DFT results

Compound & Space group & Case & Method & Remark & Result \\
\hline
monoclinic gallium oxide & - & Be dopant on a Ga site complexed with a Li dopant on a Ga site (BeGa–LiGa), charge -2, spin 1/2, on the Ga site with 4 O at a mean 1.84 Å and the Ga site with 6 O at a mean 2.00 Å, about C1 symmetry, nucleus: Li with 6 O at 1.97 to 2.29 Å, part of the defect, 2.26 Å from the atom with the most spin & hybrid DFT (HSE06) & - & isotropic ⁷Li hyperfine coupling a -1.18 MHz; axial ⁷Li hyperfine coupling b (A∥ = a + 2b) 1.96 MHz; quadrupole coupling eQVzz/h of ⁷Li -0.10 MHz; net spin on the atom (in its Voronoi cell) -0.003 electrons \\
InGaZnO4 & P2/m & Li on Zn's site next to Sn on Ga's site, Ga and Zn ordered in rows, charge +1, spin 1/2, about C1 symmetry, nucleus: Li with 4 O at 1.91 to 2.14 Å, part of the defect, 2.14 Å from the atom with the most spin & DD-PBE0 on HSE06 geometries & - & isotropic ⁷Li hyperfine coupling a -2.60 MHz; axial ⁷Li hyperfine coupling b (A∥ = a + 2b) 2.16 MHz; quadrupole coupling eQVzz/h of ⁷Li -0.16 MHz; net spin on the atom (in its Voronoi cell) -0.004 electrons \\
B1 magnesium oxide & - & Li dopant on a Mg site complexed with H at an interstitial site (Li_Mg–H_i), charge -1, spin 1/2, about C3v symmetry, nucleus: Li with 1 H at 1.69 Å and 3 O at 2.00 Å, part of the defect, 1.69 Å from the atom with the most spin & hybrid DFT (HSE06) & this charge is never the stable one & isotropic ⁷Li hyperfine coupling a 19.7 MHz; axial ⁷Li hyperfine coupling b (A∥ = a + 2b) 4.13 MHz; quadrupole coupling eQVzz/h of ⁷Li -0.04 MHz; net spin on the atom (in its Voronoi cell) 0.012 electrons; net s spin on the atom (in its PAW sphere) 0.002 electrons; net p spin on the atom (in its PAW sphere) 0.004 electrons \\
wurtzite aluminum nitride & - & Hf dopant on an Al site complexed with a Li dopant on an Al site (HfAl–LiAl), charge +1, spin 1, about Cs symmetry, nucleus: Li with 4 N at 1.93 to 2.14 Å, part of the defect, 2.14 Å from the atom with the most spin & hybrid DFT (HSE06) & - & isotropic ⁷Li hyperfine coupling a 6.61 MHz; axial ⁷Li hyperfine coupling b (A∥ = a + 2b) -1.99 MHz; quadrupole coupling eQVzz/h of ⁷Li 0.28 MHz; field-gradient asymmetry η 0.68; net spin on the atom (in its Voronoi cell) 0.088 electrons; net s spin on the atom (in its PAW sphere) 0.001 electrons \\
wurtzite ZnO & P63mc & Cu on Zn's site next to Li on Zn's site, charge 0, spin 1, about Cs symmetry, nucleus: Li with 4 O at 1.93 to 2.17 Å, part of the defect, 3.19 Å from the atom with the most spin & r²SCAN on HSE06 geometries & - & isotropic ⁷Li hyperfine coupling a -0.36 MHz; axial ⁷Li hyperfine coupling b (A∥ = a + 2b) 0.78 MHz; quadrupole coupling eQVzz/h of ⁷Li -0.16 MHz; net spin on the atom (in its Voronoi cell) 0.002 electrons \\